First-principles data

When AuAgF6 (R-3) is calculated with DFT-HSE06, the computed VBM–CBM gap is 2.4 eV. When Au2InAlSe4 (I-4) is calculated with DFT-PBEsol (remark: without LO-TO splitting), the maximum zone-center phonon frequency (no LO-TO splitting) is 328 cm-1. We ran MACE-MPA-0+D3(BJ) (machine-learned potential) on Zn5S4Te (R3m) and found that its formation energy from the elements is -0.7 eV/atom. We ran MACE-MPA-0 (machine-learned potential) on Sc2Rh4ZnGa (P4/mmm) (remark: without LO-TO splitting) and found that its maximum zone-center phonon frequency (no LO-TO splitting) is 266 cm-1. We ran DFT-r2SCAN on BaHfSb2 (R-3m) and found that its DOS near EF (about ±0.2 eV) is 0.175 states/eV per atom and its mean magnitude of the group velocity on the Fermi surface is 5.577 10⁵ m/s. When Sc2H2O2SeS (Pm) is calculated with DD-RSH-CAM, the computed smallest direct gap is 3.713 eV. When TaTi2AlB8 (P6/mmm) is calculated with DFT-HSE06, the DOS near EF (about ±0.4 eV) is 0.166 states/eV per atom. We ran DD-RSH-CAM+SOC on LaLu3S4F4 (Imm2) and found that its computed VBM–CBM gap is 3.8 eV.